Pb4SSe2Te [#10]
functional: GFN1-xTB (tight binding)
remark: without LO-TO splitting
highest zone-center phonon frequency: 225 cm⁻¹